Calculated properties

| Formula | Symmetry | System | Method | Remark | Result |
|---|---|---|---|---|---|
| AuMg3 | P6_3/mmc | fixed Mg3Ir cell | GGA-PBE | doubtful | DOS near EF (about ±0.2 eV) 0.295 states/eV per atom |
| Li2TaNbSe6 | R3 | - | MACE-MPA-0 (machine-learned potential) | - | elastic tensor component C11 54.46 GPa; elastic tensor component C12 27.25 GPa; elastic tensor component C13 24.76 GPa; elastic tensor component C33 64.67 GPa; elastic tensor component C44 2.00 GPa |